Calculated properties

According to r2SCAN on HSE06 geometries, the V_B-C_B complex in BN (boron nitride) (F4̄3m, No. 216) (charge 0, spin 1, about Cs symmetry, nucleus: B with 4 N at 1.52 to 1.59 Å, 3.05 Å from the atom with the most spin, mean of 2 alike) has an e²qQ/h for ¹¹B of -0.45 MHz and a ∫(ρ↑ − ρ↓) dV over the atom's Voronoi cell of -0.005 electrons. At the DD-PBE0 on HSE06 geometries level, the Hᵢ-Sc_Hf complex in polar orthorhombic hafnium oxide (Pca2₁, No. 29) (charge -1, spin 1/2, about C1 symmetry, nucleus: Sc with 7 O at 2.11 to 2.31 Å and 1 H at 2.39 Å, part of the defect, 2.39 Å from the atom with the most spin) (remark: transition-metal guests' couplings missed their lab check; this charge is never the stable one; the electron may be partly the host's own) shows an a_iso(⁴⁵Sc) of -3.77 MHz and a (A_∥ − a_iso)/2 for the ⁴⁵Sc nucleus of -0.51 MHz. According to ωB97M-V/SMD//B3LYP-D4 with no outer waters, the monoanion [GeCl₂(OH)]⁻ in water solution (trigonal pyramidal, singlet) has a HOMO energy of -8.571 eV, a LUMO level (possibly a diffuse orbital) of 0.999 eV, a continuum solvation free energy ΔG_solv of -211.3 kJ/mol and a dipole moment relative to the centre of mass of 2.09 D. At the DFT-r2SCAN level, a Ga atom (bonded to 5 O; 2.51 Å from the defect) at interstitial H (charge +1; as a hydroxyl; nearest metals Ga at 2.5 Å, Ga at 2.5 Å, Ga at 3.3 Å, Zn at 3.4 Å and Ga at 3.5 Å) in amorphous In-Ga-Zn oxide (In:Ga:Zn = 1:3:2) (remark: not checked against measurements; a learned potential made the glass; without the cell's charged background, about 0.2 eV higher per unit of positive charge; with the core hole its sign may differ) shows an initial-state Ga 1s binding energy relative to the average for gallium in the defect-free film of 0.66 eV and an initial-state ΔBE(Ga 1s) vs. the same atom without the defect of 0.49 eV. At the LAK on r2SCAN geometries level, an O atom (bonded to 4 In; 2.88 Å from the defect) at an O vacancy holding one H (charge +1; as H on metal; the missing O was bonded to 4 In; nearest metals In at 2.2 Å, In at 2.3 Å, In at 2.3 Å, In at 2.4 Å and In at 3.6 Å) in amorphous In-Ga oxide (In:Ga = 3:1) (remark: such values missed their lab check; a learned potential made the glass) shows a ¹⁷O C_Q of 1.79 MHz. According to DLPNO-CCSD(T)/CBS//B3LYP-D4 plus ωB97M-V/SMD solvation, the aqueous SiF₃-OSiH₃ + HF reaction (Si–O cleavage, SiO₂ cluster model) (2 further explicit waters, etchant at 1 mol/L, associative path) (remark: this method missed its lab check) has a ΔG_PC relative to isolated reactants (T = 25 °C) of 20.9 kJ/mol. According to rev-vdW-DF2, the reaction AlH2(Me-amd)* → AlH(Me-amd)* + H* on Al/Sc-terminated Al3Sc(111) (Me-amd: N,N'-dimethylacetamidinate) (remark: this method missed its lab check; no saddle, as the path falls straight to the products) has an energy of the highest point on the proposed path relative to the adsorbed reactant of 0.02 eV. At the r2SCAN+rVV10 level, a capacitor stack at 0 V (film: wurtzite Zn₀.₆₇Mg₀.₃₃O (0001), both electrodes: W-terminated WN (0001)) (8 cation planes thick, ordered alloy with zigzag chains of the rarer cation, NiAs-type WN strained to fit the film, single domain, planes counted from the interface that the polarization points away from) (remark: not checked against measurements; an interface reacted) shows a cation ⟨q_Bader⟩ in cation layer 1 of 1.02 e, a cation ⟨q_Bader⟩ in cation layer 2 of 1.40 e, a cation ⟨q_Bader⟩ in cation layer 3 of 1.40 e, a cation ⟨q_Bader⟩ in cation layer 4 of 1.40 e, a cation ⟨q_Bader⟩ in cation layer 5 of 1.40 e and a cation ⟨q_Bader⟩ in cation layer 6 of 1.40 e. At the optB88-vdW//rev-vdW-DF2 level, the reaction SiH3Cl* → SiH2Cl* + H* on Si-terminated tetragonal WSi2(112) precovered with 12.9 O per nm² (1.24 nm² cell) (remark: the same calculation in rev-vdW-DF2 missed its lab check on clean surfaces' barriers; the surface itself rearranges; may include a further rebuilding of the surface; it binds differently on the clean surface; the clean surface's value is doubtful) shows an E_TS(covered) − E_TS(clean), both relative to the gas phase of 0.72 eV. At the level of a mean-field microkinetic model on rev-vdW-DF2 (worse than guessing on published processes), thermal ALD of RuSi on Ru/Si-terminated CsCl-type RuSi(110) from Ru3(CO)12, then SiHCl3, then H2 (doses: 10 Pa for 2 s then 100 Pa for 10 s then 100 Pa for 10 s, with 5 s purges) (remark: this model missed its lab check; growth from the precursor alone may be false; the model has no sink for the precursor's carbon, so any that stays limits growth; unlimited, CVD-like growth from an endless supply of gas, off the film's composition, with solid SiO2 favoured) shows a net number of Ru atoms deposited per unit area per cycle at 100 °C of 0.95 atoms/nm² and a net number of Si atoms deposited per unit area per cycle at 100 °C of 0.51 atoms/nm². At the PBEsol ΔSCF on HSE06 geometries level, an In atom (bonded to 5 O at 2.11 to 2.47 Å and 1 N at 2.17 Å; bonded to the added N; 0.6 Å into the amorphous Al2O3 from the interface) at an O vacancy with added N (charge +4; spin moment 1 μB; 1.5 Å into the amorphous Al2O3 from the interface) in a stack of Al₂O₃ on InGaZnO₄ (both amorphous) (remark: atoms' shifts narrowly missed their lab check; one small model of the interface; includes a wider rearrangement of the stack; an unsure alignment; atoms move off their sites; the band offset between the layers probably has the wrong sign) shows an initial-state part of ΔE_B(In 3d) w.r.t. the mean E_B of interior sites in amorphous InGaZnO₄ with the defect absent of 0.62 eV and a final-state contribution to the In 3d core-level shift relative to the mean line inside defect-free amorphous InGaZnO₄ of 0.03 eV. At the r2SCAN+rVV10 level, isolated Zr atom on substrate-free 1T-ZrS₂ single layer with a cross-layer S vacancy pair on nearest-neighbour top and bottom sites (at its deepest site) shows a d_⊥ from the sheet mid-plane of 0.21 Å, a q_Bader(Zr) of 1.82 e, a Hirshfeld magnetic moment of Zr of 0.09 Bohr magnetons, a net spin moment of 2 Bohr magnetons, a distance of closest approach between Zr and S atoms of 2.46 Å and a nearest-neighbour Zr-Zr distance of 3.10 Å. At the DD-PBE0 level, amorphous indium zinc oxide (In:Zn = 1:1 in atomic ratio) with interstitial oxygen (at a site where it rests at charge 0 as a peroxide ion, with O bonded to Zn at 1.99 Å, In at 2.13 Å, Zn at 2.46 Å, and O bonded to Zn at 1.94 Å, In at 2.42 Å, Fermi level at the conduction band minimum, against ½O2) (remark: a learned potential made the glass; not checked against measurements, and a related check on crystals missed; one site in one model) shows an energy of formation for charge state 0 of 0.92 eV. At the r2SCAN+rVV10 level, Pb_1 on Ta(110) shows an adatom–Ta bond length (shortest) at the lowest-barrier diffusion transition state of 2.93 Å, a z_TS − z_top(clean) for the lowest-barrier hop of 2.55 Å, a Bader partial charge at the lowest-barrier hop's transition state of -0.03 e and a size of the adatom's Hirshfeld spin moment at the activated state of the easiest hop of 0.00 Bohr magnetons. According to transition-state theory on r2SCAN+rVV10, the reaction Si-Si + NH3 → Si-NH2 + H-Si of one molecule with one Si-Si bond in SiOₓ glass (x = 1.75, simulated as Si₄₀O₇₀) (at one 2.31 Å bond picked as typical, with the attacked Si bonded to 3 O and 1 Si, and the leaving Si to 3 O and 1 Si at angles of 104°, 112° and 113° to the bond) (remark: not checked against measurements; the glass is a bond-switching model; other bonds change too; no tunnelling or back reaction) has a log10 per-bond rate (s⁻¹, equilibrated with 1 bar of gas, 400 °C) of -20.0 and a log10 per-bond rate (s⁻¹, equilibrated with 1 bar of gas, 900 °C) of -9.3. At the DFT-PBEsol level, the band of the antisymmetric deformation of CH3 bonded to N (the higher in wavenumber of 2 such; 3 modes per cell) at the reacting site after the step Si-H* + Hf(NEtMe)4 → Si-Hf(NEtMe)3* + HNEtMe on H-passivated Si₀.₅Ge₀.₅(100)-2×1 surface with one H atom per dimer atom (1.2 nm² cell) (remark: one random arrangement of the alloy; the product may have lower forms) shows a harmonic band position averaged over modes with intensities as weights of 1430 cm⁻¹. At the LC-ωPBE-D3(BJ)/SMD//B3LYP-D4 level, the oxidative attack of H₂O₂ on the Si–Si bond of SiF₃–SiH₂F (a cluster representing silicon) in water (3 further explicit waters, etchant at 1 mol/L, multistep oxidation) (remark: this method missed its lab check; the change with temperature is unreliable) shows a log10 of the Eyring rate constant per bond (s⁻¹) at 80 °C and 1 M etchant of 2.5. According to rev-vdW-DF2, a Co(CO)₂ adsorbate on Si-terminated CoSi₂(111) bearing 2.7 Co atoms nm⁻² (1.12 nm² cell) (remark: the program warned about an electronic state) has a shortest bond between an Co atom of the adsorbate and an Co atom of the surface of 2.40 Å, a closest Co(ads)–Si(surf) contact of 2.51 Å, a closest C(ads)–Co(surf) contact of 1.95 Å, a max. Co-C bond length (adsorbate) of 1.86 Å and a max. C-O bond length (adsorbate) of 1.17 Å. According to r2SCAN+rVV10//rev-vdW-DF2, WO(C₂H₄)Cl₃* dissociation into WOCl₃* and C₂H₄* on W(110) (remark: this method puts whole depositions too far uphill) has a reaction energy with each species adsorbed separately of -0.83 eV. At the DD-RSH-CAM level, a Sn_Mg center in magnesium aluminate spinel (Fd3̄m, No. 227) shows a zero-phonon line energy E_ZPL for capture of a hole by the defect with charge +1 of 5.67 eV, a Franck–Condon relaxation energy on hole trapping by the +1 charge state of 1.45 eV, an average phonon energy ⟨ħω⟩ for hole trapping at a defect of charge +1 of 89 meV, a lower bound on the Huang–Rhys factor S for hole capture in charge state +1 of 16.4, a classical NMP hole-capture barrier (initial charge state +1) of 3.05 eV and a luminescence peak if a centre of charge +1 captures a hole radiatively of 4.21 eV. According to DFT-HSE06, an interstitial H atom near the interface of HfO₂ with GaAs(110) (1.7 Å into the amorphous HfO2 from interface 2, the lower (110) face of GaAs against HfO2, bonded to 1 O at charge +1, bonded to 1 Ga + 1 Hf at charge -1) (remark: one site in one model) has a total spin moment in charge state +1 of 0.00 Bohr magnetons, a d(H–O), shortest bond of the H atom, q = +1 of 0.993 Å and an IAO charge of the H atom, charge state +1 of 0.38 e. According to CCSD(T)//ωB97X-D3(BJ), the gas-phase dissociative ionization e⁻ + Pt(MeCp)Me → PtMe⁺ + MeCp + 2 e⁻ (remark: not checked against measurements; a ground state's spin is unsure; lacks the spin-orbit correction) has a thermodynamic threshold energy at 0 K of 11.64 eV. According to HISS, a Ge dangling bond (backed by two Si and one Ge) with N in place of the Ge near the interface of SiO2 on relaxed Si0.5Ge0.5(001) (0.5 Å into the Si0.5Ge0.5 from interface 2) (remark: one site in one model; not checked against measurements) has a passivation reaction energy (negative if exothermic) exchanging atoms with N2 molecules and Ge (Fermi level at mid-gap of Si0.5Ge0.5) of -0.70 eV. At the PBEsol on r2SCAN geometries level, Zr interstitial in a-Ir₄₅Ta₅₅ (relaxed from the largest voids, mean over sites) (remark: not checked against measurements; a learned potential made the glass) shows a solution energy with respect to elemental bulk Zr of 0.16 eV and a solution energy at the saddle point of the lowest-barrier hop, relative to bulk Zr of 1.61 eV.